Calculated properties

formula & symmetry & functional & largest local spin magnetic moment μ_spin [μB] \\
\hline
FeMgKF₆ & Imma, orthorhombic & DFT (r2SCAN) & 4.280 \\